At the HSE06 hybrid DFT level, a neutral Ta-on-Ge antisite in Ta4AlGe (space group I422) (24-atom cell) shows a density of states within about 0.4 eV of the Fermi level of 0.518 states/eV per atom.
At the HSE06+D3 level, a free-standing 2D crystal of ordered In0.5Ga0.5S0.5Se0.5 (space group P3m1) (4L) shows a mean electron effective mass of 0.18 m_e.
According to PET-MAD-S 1.6 (machine-learned potential), NbPtAg4 (space group P2/m) has a volume of 17 Å³/atom.
At the vdW-DF3-opt1 level, a (10-10)-oriented BaTiV2O8 surface (space group P-3m1) (4.8 Å thick layer) shows an ionization energy of 4.3 eV.
According to MACE-MPA-0 (machine-learned potential), CoAuCu4Sn6 (space group P-3m1) has an elastic constant C44 of 33.62 GPa, a Poisson's ratio (Hill average) of 0.344, a longitudinal speed of sound in a polycrystal of 3.619 km/s, a transverse speed of sound in a polycrystal of 1.764 km/s and an elastic Debye temperature of 218.6 K.
According to HSE06 hybrid DFT, the (0001) surface of Rh3Ga2Al2 (space group R-3m) (6.7 Å film) has a calculated band gap of 0.0 eV.
At the DFT (PBEsol) level, BaSrZrTaO6 (space group F-43m) shows a formation energy of -3.2 eV/atom.
At the Stillinger-Weber (force field) level, a (11-20)-oriented Cd2ZnSe3 surface (space group P3m1) (10.5 Å thick layer) shows a surface energy of 0.8 J/m2.